DFT results

HSE06 hybrid DFT run on ZrTi5Ga2N2 (Amm2) finished: calculated band gap = 0.0 eV
r2SCAN meta-GGA run on CsRbCa2Sb2 (P4mm), lattice fixed to that of CsRbCa2Bi2 finished: static k value = 12
N12 run on BaHBr2 (P2/m) (remark: doubtful) finished: electron effective mass = 0.56 m_e
PET-MAD-S 1.6 (machine-learned potential) run on Ba2SrIn2P4 (C2/m) finished: VRH shear modulus G = 24.93 GPa, isotropic Young's modulus in the Voigt–Reuss–Hill (VRH) scheme = 62.77 GPa, max. Γ phonon freq. (computed cell) = 315.0 cm^-1, Poisson's ratio νH in the Hill approximation = 0.259, longitudinal wave velocity of the polycrystalline aggregate = 4.047 km s⁻¹, transverse elastic wave velocity in the polycrystal = 2.309 km s⁻¹
MACE-MPA-0 (machine-learned potential) run on Co8AgPd (C2/m) finished: transverse elastic wave velocity in the polycrystal = 2.792 km s⁻¹, θD^el = 403.2 K
r2SCAN meta-GGA run on beta-tellurium trioxide, under an applied pressure of 6 GPa finished: c44 = 199.0 GPa, Poisson's ratio νH in the Hill approximation = 0.165, longitudinal wave velocity of the polycrystalline aggregate = 6.840 km s⁻¹, transverse elastic wave velocity in the polycrystal = 4.332 km s⁻¹, θD^el = 639.5 K
HSE06 hybrid DFT run on MgPd3Pt2 (P-3m1), lattice fixed to that of MgPd3Ag2 finished: calculated band gap = 0.0 eV
rev-vdW-DF2 run on BaRh2GeAs (I4mm), ε_biax = +3% in the (001) plane finished: mean atomic volume = 22 Å3/atom
GGA-PBEsol run on HgMn3S2Te2 (R3m), on the lattice of HgZn3S2Te2 finished: lowest ω_opt(Γ) (< 0 if imaginary) = 18.70 cm^-1
HSE06 hybrid DFT run on Ta4Pt (Fmmm) finished: mean atomic volume = 17 Å3/atom
MACE-MPA-0 (machine-learned potential) run on ZrNiSi (P-62m) finished: VRH shear modulus G = 82.04 GPa, isotropic Young's modulus in the Voigt–Reuss–Hill (VRH) scheme = 211.7 GPa, c11 = 238.0 GPa, c12 = 122.5 GPa, c13 = 131.4 GPa, c33 = 269.8 GPa
BEEF-vdW run on TiCoGe (P-62m), (0001) biaxial strain, ε∥ = +3.6%, ε⊥ = 0 finished: spin polarisation of the electronic states near the Fermi level = 9.82 %, largest atomic spin magnetic moment = 0.562 Bohr magnetons, elastic strain energy = 34.12 meV per atom, average in-plane stress (tensile positive) = 10.23 GPa
GGA-PBEsol run on TiNbZn2 (P4/mmm) finished: θD^el = 389.9 K
r2SCAN meta-GGA run on HgSn3Te3Se (Amm2) finished: lowest ω_opt(Γ) (< 0 if imaginary) = 31.95 cm^-1
PET-MAD-S 1.6 (machine-learned potential) run on cubic CdO2 (Pa-3) finished: lattice thermal conductivity (κxx + κyy + κzz)/3 at room temperature = 9.330 W/(m·K), κl,avg (300 K, no isotope scattering) = 9.524 W/(m·K)
r2SCAN meta-GGA run on barium tin oxide (Cmcm) finished: calculated minimum direct energy gap = 2.562 eV [experiment: BaSnO3 (Pm-3m): smallest direct gap = 3.5 eV (single crystal, onset of direct absorption, approximate, ellipsometry)]
GGA-PBEsol run on ScNiAl2 (Cmcm) (remark: without LO-TO splitting) finished: highest Γ-point phonon frequency = 375 cm^-1
rigid-ion Morse (force field) run on lithium metagermanate (Cc) finished: VRH shear modulus G = 31.18 GPa, isotropic Young's modulus in the Voigt–Reuss–Hill (VRH) scheme = 80.79 GPa, Poisson's ratio νH in the Hill approximation = 0.295, longitudinal wave velocity of the polycrystalline aggregate = 5.601 km s⁻¹, transverse elastic wave velocity in the polycrystal = 3.018 km s⁻¹, θD^el = 452.8 K
r²SCAN+rVV10 run on W2O2I5Br3 (P1) finished: calculated density = 5.994 g/cm³, ⟨dNN⟩ = 2.364 Å, a-axis length = 7.059 Å, b-axis length = 7.109 Å, cell length c = 7.551 Å, nearest-neighbor distance averaged over Br atoms = 2.476 Å
DFT-LDA run on zinc diphosphide (P-3m1) finished: lowest ω_opt(Γ) (< 0 if imaginary) = 142.4 cm^-1
r2SCAN meta-GGA run on hafnia (Pmn21), +3.38% [100]/[010] shear strain finished: elastic strain energy = 3.614 meV per atom, stress in shear = 3.050 GPa
vdW-DF3-opt2 run on Ta4Nb3V (P4/mmm) finished: density of electronic states g(E) within roughly 0.2 eV on either side of the Fermi level = 1.513 states/eV per atom
GGA-PBEsol run on Ta3NbPt (Cm) finished: formation energy from the elements = -0.2 eV/atom
HSE06 hybrid DFT run on Ti2FeH2 (I4/mmm) (remark: without LO-TO splitting) finished: highest Γ-point phonon frequency = 1323 cm^-1
r²SCAN+D3(BJ)-ATM run on Cs2TlTaSe4 (I-42m) finished: static k value = 10
PET-OMat-S (machine-learned potential) run on Ti2CoRuPt2Al2 (C222) (remark: doubtful: it relaxed to a cell whose proportions differ from the given one's by over 8%) finished: transverse elastic wave velocity in the polycrystal = 2.680 km s⁻¹, θD^el = 368.6 K
r2SCAN meta-GGA run on TiV3CN3 (Pm-3m) finished: formation energy from the elements = -1.2 eV/atom
GGA-PBEsol run on MgTaRh2 (P4/mmm) (remark: without LO-TO splitting) finished: highest Γ-point phonon frequency = 292 cm^-1
r2SCAN meta-GGA run on Sc2Cu2S2TeSe (Cm) finished: calculated minimum direct energy gap = 0.794 eV
HSE06 hybrid DFT run on BaZrV2O8 (P-3m1) finished: calculated density = 3.798 g/cm³, ⟨dNN⟩ = 1.811 Å, a-axis length = 5.621 Å, cell length c = 7.325 Å, mean Zr-site bond distance (CN = 6) = 2.074 Å
r2SCAN meta-GGA run on Ti3Co2Cu (P4/mmm), ε_biax = -1.5% in the (001) plane finished: density of electronic states g(E) within roughly 0.2 eV on either side of the Fermi level = 0.693 states/eV per atom, spin polarisation of the electronic states near the Fermi level = 30.34 %, largest atomic spin magnetic moment = 1.418 Bohr magnetons, elastic strain energy = 4.218 meV per atom, average in-plane stress (tensile positive) = -3.147 GPa
SevenNet-l3i5 (machine-learned potential) run on In5NP3As (Imm2), uniaxial strain ∥ [100]: -1% (remark: without LO-TO splitting) finished: highest Γ-point phonon frequency = 391 cm^-1